Calculated properties

crystal & symmetry & case & functional & remark & result \\
\hline
WPdNi₂Ge₂ & P4mm, tetragonal & - & MACE-MPA-0 (machine-learned potential) & - & cell volume per atom 13.7 Å^3/atom \\
V₆MnCo & Cmmm, orthorhombic & (010) plane strained biaxially by +0.75% & DFT (PBEsol) & - & mean density of states in a window of roughly ±0.4 eV centred on EF 0.891 states/eV per atom; strain energy 1.953 meV per atom; mean in-plane stress (negative in compression) 3.337 GPa \\
neptunium disilicide & C2/c, monoclinic & (001) plane strained biaxially by +1.5% & DFT (PBEsol) & doubtful: the result may have an error that comes from the set-up or the analysis & maximum spin magnetic moment on a single atom 3.369 Bohr magnetons \\
BiY2FeO6 & R3 & - & r2SCAN meta-GGA & not the ground state & cell volume per atom 13.9 Å^3/atom \\
In₄BPAs₄ & Imm2, orthorhombic & - & r2SCAN meta-GGA & - & E_f -0.17 eV atom⁻¹ \\
K₂InBiCl₆ & R3, rhombohedral & - & DFT (PBEsol) & - & E_f -1.39 eV atom⁻¹ \\
ordered Sr₀.₅Ca₀.₅S₂ & P4/nbm, tetragonal & - & r2SCAN meta-GGA & - & absorption edge at α = 10 μm⁻¹ 3.268 eV; optical reflectance for 589 nm light 18.63 %; index of refraction at 589 nm 2.519; k at 589 nm 0.000; index of refraction at 193 nm 2.049; k at 193 nm 1.448 \\
Pd₃Al & Fm3̄m, cubic & - & PET-OMat-S (machine-learned potential) & - & E_f -0.59 eV atom⁻¹ \\